Within DFT-HSE06, Ag_Ga in zinc-blende GaAs (charge -1, spin 1/2, about C1 symmetry, nucleus: As with 3 Ga at 2.40 to 2.43 Å and 1 Ag at 2.51 Å, 4.09 Å from the atom with the most spin) (remark: sensitive to the k-mesh; the isotropic part lacks core polarization; in a test radical the isotropic part was over 25% off the all-electron value) is found to have a smallest-magnitude principal value of the ⁷⁵As hyperfine tensor of 2.24 MHz, a ⁷⁵As hyperfine principal component A2 (ordered by magnitude) of 3.81 MHz and an arsenic-75 hyperfine tensor eigenvalue with the largest absolute value of 63.4 MHz.